Calculated properties

r²SCAN+rVV10 gives Rb2Ba3I8 (C2/m) a theoretical density of 3.65 g/cm3, an E_hull (compound itself excluded from the hull) of 98 meV/atom and a cohesive energy (E_coh) of 3.43 eV per atom.
r2SCAN meta-GGA gives CuCd2GaSe4 (I-42m) a theoretical density of 5.57 g/cm3, an E_hull (compound itself excluded from the hull) of 22 meV/atom and a cohesive energy (E_coh) of 3.02 eV per atom.
r2SCAN meta-GGA predicts that SrNdCuS3 (Pnma) has a theoretical density of 4.71 g/cm3 and an E_hull (compound itself excluded from the hull) of -22 meV/atom.
r2SCAN meta-GGA predicts that Zr2TiN2 (Immm) has a theoretical density of 6.41 g/cm3, an E_hull (compound itself excluded from the hull) of 102 meV/atom, a cohesive energy (E_coh) of 6.67 eV per atom and an electronic density of states at the Fermi level N(E_F) of 0.50 per eV per atom.